Crystal	System	Functional	Remark	Segregation energy from its most stable site in bulk Mo (negative if bound) [eV]
O interstitial at the asymmetric Σ27 (1 -4 1)/(-11 -4 5) grain boundary in bcc Mo (θ = 35.4°)	site ranked 74 of 87 from the most stable by a learned potential, 0.79 solute atoms per nm²	DFT (PBEsol)	not checked against measurements	-0.37